[GGA-PBEsol] (101)-oriented alpha-cristobalite SiO₂ with 4.9 Q3 Si-OH surface sites per nm², band of the O-H stretch of hydrogen-bonded OH bonded to Si (the higher in wavenumber of 2 such; one mode per cell) at the reacting site before the step O-Ru(C5H5)(CO)2* + H2O → O-Ru(OH)(CO)2* + CpH (earlier: RuCpEt(CO)2 binds at O-H and loses Et as C2H6), cell covering 1.6 square nanometres (remark: not checked against measurements): out-of-plane IR intensity per cell = 4.4 km/mol